Computed values

DFT (r2SCAN) run on CuTi4N3 (P63/mmc) finished: interband ε2 (0.5 eV) = 68, interband ε2 (0.75 eV) = 66, interband ε2 (1 eV) = 54, interband ε2 (1.25 eV) = 33, interband ε2 (1.5 eV) = 21, interband ε2 (2 eV) = 24
DFT (r2SCAN) run on CaLa2Sn5 (Cmcm) finished: interband ε2 (3 eV) = 16, interband ε2 (5 eV) = 7.5
DFT (r2SCAN) run on V2Rh3Pt3 (P-6m2) finished: interband ε2 (0.5 eV) = 87, interband ε2 (0.75 eV) = 59, interband ε2 (1 eV) = 45, interband ε2 (1.25 eV) = 49, interband ε2 (1.5 eV) = 52, interband ε2 (2 eV) = 60
DFT (r2SCAN) run on YbGa6 (P4/nbm) finished: interband ε2 (3 eV) = 25, interband ε2 (5 eV) = 6.2
DFT (r2SCAN) run on CrFe3 (Pm-3n) finished: interband ε2 (0.5 eV) = 30, interband ε2 (0.75 eV) = 33, interband ε2 (1 eV) = 24, interband ε2 (1.25 eV) = 28, interband ε2 (1.5 eV) = 46, interband ε2 (2 eV) = 32
DFT (r2SCAN) run on Ti8Al4CO3 (P-3m1) finished: interband ε2 (0.5 eV) = 54, interband ε2 (0.75 eV) = 36, interband ε2 (1 eV) = 30, interband ε2 (1.25 eV) = 32, interband ε2 (1.5 eV) = 23, interband ε2 (2 eV) = 23
DFT (r2SCAN) run on Ti2WIn (P4/mmm) finished: interband ε2 (0.5 eV) = 20, interband ε2 (0.75 eV) = 28, interband ε2 (1 eV) = 22, interband ε2 (1.25 eV) = 23, interband ε2 (1.5 eV) = 24, interband ε2 (2 eV) = 23
r2SCAN+rVV10 run on Ca5Y3Se8 (R-3m) finished: interband ε2 (0.5 eV) = 9.3, interband ε2 (0.75 eV) = 2.4, interband ε2 (1 eV) = 2.5, interband ε2 (1.25 eV) = 1.8, interband ε2 (1.5 eV) = 1.2, interband ε2 (2 eV) = 0.79
DFT (r2SCAN) run on LaPdPt2Si2 (P-3m1) finished: interband ε2 (3 eV) = 9.0, interband ε2 (5 eV) = 9.7
DFT (r2SCAN) run on Y6Ge3SeS2 (C2/m) finished: interband ε2 (0.5 eV) = 16, interband ε2 (0.75 eV) = 13, interband ε2 (1 eV) = 13, interband ε2 (1.25 eV) = 13, interband ε2 (1.5 eV) = 12, interband ε2 (2 eV) = 9.5
DFT (r2SCAN) run on Zn8Ga (I4/mmm) finished: interband ε2 (0.5 eV) = 163, interband ε2 (0.75 eV) = 45, interband ε2 (1 eV) = 19, interband ε2 (1.25 eV) = 9.6, interband ε2 (1.5 eV) = 6.3, interband ε2 (2 eV) = 4.2
DFT (r2SCAN) run on MnCoNiGe (F-43m) finished: interband ε2 (0.5 eV) = 20, interband ε2 (0.75 eV) = 5.4, interband ε2 (1 eV) = 3.4, interband ε2 (1.25 eV) = 3.7, interband ε2 (1.5 eV) = 4.9, interband ε2 (2 eV) = 19
DFT (r2SCAN) run on ordered Sr0.5Ca0.5Au5 (Pmmm) finished: interband ε2 (3 eV) = 6.5, interband ε2 (5 eV) = 4.9
DFT (r2SCAN) run on Sr3Ir2Zn4 (C2/m) finished: interband ε2 (3 eV) = 8.8, interband ε2 (5 eV) = 3.5
DFT (r2SCAN) run on ordered Y2PSe0.75S0.25 (R-3m) finished: interband ε2 (3 eV) = 5.1, interband ε2 (5 eV) = 7.6
DFT (r2SCAN) run on Ba3Ag4Ge2 (C2/m) finished: interband ε2 (0.5 eV) = 51, interband ε2 (0.75 eV) = 31, interband ε2 (1 eV) = 21, interband ε2 (1.25 eV) = 14, interband ε2 (1.5 eV) = 20, interband ε2 (2 eV) = 13
DFT (r2SCAN) run on MgAg6In2 (P4_2/mnm) finished: interband ε2 (0.5 eV) = 82, interband ε2 (0.75 eV) = 33, interband ε2 (1 eV) = 18, interband ε2 (1.25 eV) = 15, interband ε2 (1.5 eV) = 14, interband ε2 (2 eV) = 14
DFT (r2SCAN) run on SrCa4Pd (Immm) finished: interband ε2 (0.5 eV) = 90, interband ε2 (0.75 eV) = 45, interband ε2 (1 eV) = 23, interband ε2 (1.25 eV) = 14, interband ε2 (1.5 eV) = 7.5, interband ε2 (2 eV) = 3.9
r2SCAN+rVV10 run on Ca3Y3MgSe8 (R-3m) finished: interband ε2 (3 eV) = 0.42, interband ε2 (5 eV) = 5.2
DFT (r2SCAN) run on YRh2Au (P4/mmm) finished: interband ε2 (3 eV) = 20, interband ε2 (5 eV) = 9.8
DFT (r2SCAN) run on Y2Ir5AlB2 (P4/mbm) finished: interband ε2 (3 eV) = 14, interband ε2 (5 eV) = 10
DFT (r2SCAN) run on Sr2Cu7 (R-3m) finished: interband ε2 (0.5 eV) = 141, interband ε2 (0.75 eV) = 76, interband ε2 (1 eV) = 40, interband ε2 (1.25 eV) = 22, interband ε2 (1.5 eV) = 14, interband ε2 (2 eV) = 8.5
DFT (r2SCAN) run on Mg4Ag15Sn (P4/mmm) finished: interband ε2 (0.5 eV) = 84, interband ε2 (0.75 eV) = 24, interband ε2 (1 eV) = 12, interband ε2 (1.25 eV) = 8.7, interband ε2 (1.5 eV) = 6.4, interband ε2 (2 eV) = 3.3
DFT (r2SCAN) run on Mg5Ag4Au (P4/mmm) finished: interband ε2 (3 eV) = 3.4, interband ε2 (5 eV) = 2.5
DFT (r2SCAN) run on ScFe2Ga2C (P4/mmm) finished: interband ε2 (3 eV) = 12, interband ε2 (5 eV) = 10
DFT (r2SCAN) run on Ca2Ni4AlGe3 (P-4m2) finished: interband ε2 (0.5 eV) = 93, interband ε2 (0.75 eV) = 45, interband ε2 (1 eV) = 27, interband ε2 (1.25 eV) = 20, interband ε2 (1.5 eV) = 14, interband ε2 (2 eV) = 12
DFT (r2SCAN) run on ZrV6Ge6 (P6/mmm) finished: interband ε2 (0.5 eV) = 54, interband ε2 (0.75 eV) = 54, interband ε2 (1 eV) = 38, interband ε2 (1.25 eV) = 33, interband ε2 (1.5 eV) = 28, interband ε2 (2 eV) = 19
DFT (r2SCAN) run on Zr4N5 (I4/m) finished: interband ε2 (3 eV) = 7.1, interband ε2 (5 eV) = 6.5
r2SCAN+rVV10 run on Rb5CeO4 (Cmmm) finished: interband ε2 (3 eV) = 1.3, interband ε2 (5 eV) = 1.4
DFT (r2SCAN) run on YMg3Pd4 (P4/mmm) finished: interband ε2 (3 eV) = 7.2, interband ε2 (5 eV) = 4.3
DFT (r2SCAN) run on Sc2Fe3Ir (P6_3/mmc) finished: interband ε2 (3 eV) = 17, interband ε2 (5 eV) = 8.7
DFT (r2SCAN) run on Ca3Pd2Sn3 (C2/m) finished: interband ε2 (3 eV) = 7.6, interband ε2 (5 eV) = 6.3